trigonal Ca$_{3}$AuSn$_{3}$Ge$_{2}$ [P31m], point defect V$_\text{Sn}^{0}$, 27-atom supercell, referenced to the pure elements by r2SCAN+SOC (remark: doubtful: it includes the strain energy of another functional's geometry) → formation enthalpy 0.22 eV
trigonal BaBi$_{2}$O$_{6}$(11$\bar{2}$0) surface [P$\bar{3}$1m], film thickness 8.4 Å by LDA → IP 7.08 eV